{"compound": "initially bare Al(110), after adsorbing 13.3 S per nm²", "system": "0.90 nm² cell", "method": "r²SCAN+rVV10", "remark": "a rebuilt layer, which a real surface needn't reach; from a provisional projection", "ICOHP prior to modification, averaged over the intact Al–Al back bonds of a lifted surface Al that ends up bound to 4 added S [eV]": -2.69, "average back-bond ICOHP after modification (intact bonds to Al only, lifted surface Al coordinated to 4 added S) [eV]": -0.61}
{"compound": "initially bare RuAl(110), after adsorbing 16.0 O per nm²", "system": "1.00 nm² cell", "method": "r²SCAN+rVV10", "remark": "a rebuilt layer, which a real surface needn't reach; from a provisional projection; r2SCAN+rVV10's magnetism here may be an artefact", "avg. ICOHP (Ru–Al back bonds, intact), before modification, surface Ru binding 2 added O [eV]": -2.00, "mean ICOHP of remaining ruthenium–aluminum back bonds after the modification at surface Ru attached to 2 added O [eV]": -1.05}
{"compound": "rearranged OH-terminated amorphous Al2O3 after adsorption of 5.4 HF/nm²", "system": "A = 1.11 nm² per surface cell", "method": "r²SCAN+rVV10", "remark": "a rebuilt layer, which a real surface needn't reach; from a provisional projection; one patch of a glass that a learned potential made", "avg. ICOHP (O–Al back bonds, intact), before modification, surface O binding 1 added H [eV]": -5.77, "mean ICOHP of remaining oxygen–aluminum back bonds after the modification at surface O attached to 1 added H [eV]": -4.44}